First-principles data

crystal  space group  system  theory  a-axis lattice constant [Å]  cell parameter along the c axis [Å]  D_calc [g/cm3]  average distance from each atom to its closest neighbor [Å]  shortest Na–neighbor distance in the first coordination shell [Å]  distance from Na to its farthest first-shell neighbor [Å]
tetragonal NaLaTi2O6 (sodium lanthanum titanate)  P4/mmm  external pressure of 5 GPa  r2SCAN meta-GGA  3.834  7.769  5.142  2.067  2.711  2.817